DFT results

Formula	Symmetry	Theory	Formation energy [eV/atom]
Mn$_{3}$O$_{4}$F	C2/c, #15	r2SCAN+U	-2.12
TaNi$_{4}$Si$_{2}$	P4$_{2}$/mnm, #136	r2SCAN	-0.48